Simulation summary

r²SCAN+rVV10 gives P-1 HfZrO4(110) on Fm-3m Ir(111) (remark: this method missed its lab check) an electronic permittivity of the film along the normal of 4.84.

r²SCAN with HSE06 band edges predicts that a Bi contact on Si (001) has an electron barrier of 0.58 eV and a hole barrier of 0.54 eV.